Crystal & Space group & System & Functional & Remark & Surface energy σ [J m-2] \\
\hline
Al$_{2}$In$_{3}$P$_{3}$Sb$_{2}$ (11-20) surface & R3m & 4.2-Å-thick slab & r²SCAN & - & 0.5 \\
Ca$_{2}$MgSe$_{3}$ (calcium magnesium selenide) & Immm & (100) slab, 8.1-Å-thick slab & PET-OMat-S+D3(BJ) (machine-learned potential) & - & 1.0 \\
Sc-Pt-Ga compound Sc$_{2}$Pt$_{2}$Ga & Immm & (100) slab, 6.3-Å-thick slab & r²SCAN & - & 1.6 \\
Au2Ag3 & Fdd2 & (100) surface, 9.7 Å film & PET-OMAD-S (machine-learned potential) & doubtful: the cells may differ in a second way, such as a distortion that only some of them made, so their differences needn't come from the stated change & 0.8 \\
Ta-Nb-Mn compound TaNb$_{4}$Mn$_{5}$ & P4/mmm & (101) slab, 5.9-Å-thick slab & WC & doubtful: it includes the strain energy of another functional's geometry & 3.6 \\
Ti-Cr-Rh compound Ti$_{5}$CrRh$_{4}$ & P4/mmm & (101) slab, 11.7-Å-thick slab & PBEsol & - & 2.6 \\
Au-Cu compound Au$_{5}$Cu & Amm2 & (010) slab, 7.1-Å-thick slab & r²SCAN & - & 1.1 \\
Mg-Ni compound MgNi & P6$_{3}$/mmc & (10-10) slab, 12.9-Å-thick slab & MACE-MPA-0 (machine-learned potential) & - & 1.4 \\
SrLi$_{2}$AsH (100) surface & Cmcm & 4.2-Å-thick slab & PET-OMat-S (machine-learned potential) & - & 0.6 \\
Mg-Sc-Cu compound Mg$_{2}$Sc$_{3}$Cu & P4/mmm & (110) slab, 6.9-Å-thick slab & SevenNet-l3i5 (machine-learned potential) & - & 0.9 \\
In$_{2}$AlSb$_{3}$ (indium aluminum antimonide) & Imm2 & (010) slab, 20.3-Å-thick slab & PBEsol & - & 0.5 \\
Ti$_{4}$MoC$_{4}$ (titanium molybdenum carbide) & I4/m & (100) slab, 10.1-Å-thick slab & MACE-MPA-0 (machine-learned potential) & - & 2.6 \\
Mg-Zr-Pt-Ag compound MgZrPtAg & F-43m & (110) slab, 7.0-Å-thick slab & mBEEF & doubtful: it includes the strain energy of another functional's geometry & 1.3 \\
Mg-Sc-Sn compound Mg$_{2}$ScSn$_{3}$ & Cmmm & (100) slab, 9.0-Å-thick slab & r2SCAN+D3(BJ)-ATM & - & 0.8 \\
LiO$_{2}$ (lithium oxide) & Pbca & (001) slab, 7.4-Å-thick slab & SevenNet-0 (machine-learned potential) & - & 0.4 \\
RuO2 & P42/mnm & (100) surface, 6.7 Å film & MACE-MPA-0 (machine-learned potential) & - & 1.3 \\